Simulation summary

At the HSE06 on r2SCAN geometries level, a Zn atom (bonded to 4 O; 3.91 Å from the defect) at interstitial H (charge -1; as H on metal; nearest metals In at 1.9 Å, In at 2.1 Å, Ga at 3.1 Å, Zn at 3.3 Å and Zn at 3.5 Å) in low-density amorphous InGaZnO4 (5.24 g/cm³) (remark: such values missed their lab check; a learned potential made the glass; usually not the lowest form at this charge) shows a ⁶⁷Zn quadrupolar coupling constant C_Q of 23.1 MHz.